{"compound": "AbA BcB CbC BaB polytype of 4-layer WSe₂", "system": "sites lettered from the bottom, anions in capitals", "method": "optB86b-vdW", "remark": "not checked against measurements", "mean electrostatic potential at the atomic positions in layer 2 referenced to that in layer 1 (bottom layer counted first) [mV]": -40.1, "mean electrostatic potential at the atomic positions in layer 3 referenced to that in layer 2 (bottom layer counted first) [mV]": -1.6, "mean electrostatic potential at the atomic positions in layer 4 referenced to that in layer 3 (bottom layer counted first) [mV]": -57.5}
{"compound": "van der Waals stack of 4 WS₂ monolayers in the sequence AbA–BaB–AbA–BaB", "system": "sites lettered from the bottom, anions in capitals", "method": "rev-vdW-DF2 with spin-orbit coupling", "remark": "not checked against measurements", "mean electrostatic potential at the atomic positions in layer 2 referenced to that in layer 1 (bottom layer counted first) [mV]": 8.1, "mean electrostatic potential at the atomic positions in layer 3 referenced to that in layer 2 (bottom layer counted first) [mV]": 0.0, "mean electrostatic potential at the atomic positions in layer 4 referenced to that in layer 3 (bottom layer counted first) [mV]": -8.1}